DFT results

Calculations on ZrPS (P4/nmm) with optB86b-vdW yield a density of electronic states g(E) within roughly 0.2 eV on either side of the Fermi level of 0.329 states/eV per atom. Calculations on tantalum nickel silicide (TaNiSi) (F-43m, no. 216) (external pressure of 15 GPa) with AM05 yield a density of electronic states g(E) within roughly 0.2 eV on either side of the Fermi level of 0.692 states/eV per atom and an average electron speed at the Fermi level of 4.055 10⁵ m/s. Calculations on ZrRuCoSi2 (I-4m2) with HISS yield a density of electronic states g(E) within roughly 0.2 eV on either side of the Fermi level of 0.305 states/eV per atom. With PBEsol+SOC, we obtain for intermetallic CoNiCd2 (P4/mmm, no. 123) a density of electronic states g(E) within roughly 0.2 eV on either side of the Fermi level of 1.198 states/eV per atom, a largest local spin magnetic moment μ_spin of 1.323 μB and a maximum absolute m_orb over all atomic sites of 0.128 μB. Calculations on GeLa2SnZn2 (P-6m2, no. 187) with r2SCAN meta-GGA yield a density of electronic states g(E) within roughly 0.2 eV on either side of the Fermi level of 0.650 states/eV per atom, an isotropic shear modulus μ (Hill approximation) of 50.30 GPa, a VRH Young's modulus of 122.2 GPa, an elastic stiffness coefficient c11 of 154.2 GPa, an elastic stiffness coefficient c12 of 47.73 GPa and an elastic stiffness coefficient c13 of 36.37 GPa. With r2SCAN+SOC, we obtain for intermetallic TaZnAl (P4/nmm, no. 129) a density of electronic states g(E) within roughly 0.2 eV on either side of the Fermi level of 0.447 states/eV per atom. Calculations on CN2Ta2W (Pm, no. 6) with r2SCAN meta-GGA yield a density of electronic states g(E) within roughly 0.2 eV on either side of the Fermi level of 0.128 states/eV per atom, an unscreened plasma energy averaged over polarisation directions of 3.282 eV and a direction-averaged resistivity scaling figure of merit (ρ_0λ) of 31.95 10⁻¹⁶ Ω m². With rMS-RPBEl, we obtain for intermetallic La3Zn2Ga (P4/mmm, no. 123) ((100) plane strained biaxially by -1.5%) a density of electronic states g(E) within roughly 0.2 eV on either side of the Fermi level of 1.066 states/eV per atom. Calculations on Cu2MgS2Se (I-4m2, no. 119) with DFT (PBEsol) yield a density of electronic states g(E) within roughly 0.2 eV on either side of the Fermi level of 0.583 states/eV per atom, an isotropic shear modulus μ (Hill approximation) of 15.67 GPa, a VRH Young's modulus of 43.98 GPa, an elastic stiffness coefficient c11 of 111.7 GPa, an elastic stiffness coefficient c12 of 49.79 GPa and an elastic stiffness coefficient c13 of 68.57 GPa. Calculations on intermetallic HfZrNi4Al2 (P-6m2, no. 187) with BLYP yield a density of electronic states g(E) within roughly 0.2 eV on either side of the Fermi level of 0.704 states/eV per atom. With HSE12s, we obtain for intermetallic Mg4IrCuIn2 (P-6m2, no. 187) a density of electronic states g(E) within roughly 0.2 eV on either side of the Fermi level of 0.308 states/eV per atom. With DFT-LDA, we obtain for C54 Si2Ti ((010) plane strained biaxially by +2%) a density of electronic states g(E) within roughly 0.2 eV on either side of the Fermi level of 0.381 states/eV per atom, a strain energy per atom of 15.07 meV/atom and an average in-plane stress (σ_xx + σ_yy)/2 (tensile > 0) of 8.599 GPa. With optB86b-vdW, we obtain for intermetallic CoPd7 (I4/mmm, no. 139) a density of electronic states g(E) within roughly 0.2 eV on either side of the Fermi level of 1.506 states/eV per atom, an electron spin polarization in an energy window around E_F of -49.28 % and a largest local spin magnetic moment μ_spin of 2.117 μB. With LDA+SOC, we obtain for BaTaO3 (Pm-3m) a density of electronic states g(E) within roughly 0.2 eV on either side of the Fermi level of 0.221 states/eV per atom. Calculations on intermetallic RhPd2In3 (P4/mmm, no. 123) with WC yield a density of electronic states g(E) within roughly 0.2 eV on either side of the Fermi level of 0.470 states/eV per atom. With rSCAN, we obtain for ZrS (P4/nmm) (-0.8% biaxial strain in the (110) plane) a density of electronic states g(E) within roughly 0.2 eV on either side of the Fermi level of 0.647 states/eV per atom, a strain energy per atom of 2.397 meV/atom and an average in-plane stress (σ_xx + σ_yy)/2 (tensile > 0) of -2.594 GPa.